compound, symmetry, system, functional, remark, result, experiment
In2GaSe2S2, P3m1, -, rSCAN, -, density of states within about 0.2 eV of the Fermi level 0.429 states/eV per atom, -
C15 ZrV2, Fd-3m, (001)-plane biaxial strain: -3.6%, r²SCAN+rVV10, -, "density of states within about 0.2 eV of the Fermi level 1.774 states/eV per atom; energy relative to the unstrained cell 6.062 meV/atom; mean in-plane stress, positive in tension -3.679 GPa", -
TaNbC2, P4/mmm, -, revPBE, -, density of states within about 0.2 eV of the Fermi level 0.344 states/eV per atom; mean Fermi velocity 8.495 10⁵ m/s, -
Li2AuSb, F-43m, -, DFT (PBEsol), -, density of states within about 0.2 eV of the Fermi level 0.079 states/eV per atom, -
1T-titanium(IV) telluride, -, -, r²SCAN+rVV10, -, density of states within about 0.2 eV of the Fermi level 0.391 states/eV per atom; mean Fermi velocity 4.031 10⁵ m/s, -
Pd2Au, Cmcm, under an applied pressure of 2 GPa, DFT (PBE), -, density of states within about 0.2 eV of the Fermi level 1.216 states/eV per atom, -
W3Cr3Ga2, Pmm2, -, r2SCAN meta-GGA, -, density of states within about 0.2 eV of the Fermi level 0.605 states/eV per atom, -
B2 PdMn, Pm-3m, -, DFT (PBEsol), not the ground state, density of states within about 0.2 eV of the Fermi level 0.585 states/eV per atom; spin polarisation near the Fermi level -55.25 %; elastic constant C11 147.1 GPa; elastic constant C12 156.5 GPa; elastic constant C44 93.44 GPa; largest spin moment on one atom 3.871 μB, "PdMn (CuAuI type, P4/mmm): ordered moment = 4.4 μB (for Mn, 298 K, neutron diffraction)"
TiSi (titanium monosilicide), Cmmm, -, DFT (PBE), -, density of states within about 0.2 eV of the Fermi level 0.597 states/eV per atom, -
SrMn2BiO6, I4mm, "AFM, alternating (101) planes", DFT (PBEsol), -, density of states within about 0.2 eV of the Fermi level 0.244 states/eV per atom; spin polarisation near the Fermi level 73.02 %; largest spin moment on one atom 3.283 μB; energy relative to the ferromagnetic start 157.0 meV per Mn atom, -
vanadium(IV) oxide(R), -, under an applied pressure of 5 GPa, DFT (PBEsol), -, density of states within about 0.2 eV of the Fermi level 0.824 states/eV per atom, -
CaHgBi, P-62m, -, DFT (PBE), -, density of states within about 0.2 eV of the Fermi level 0.350 states/eV per atom, -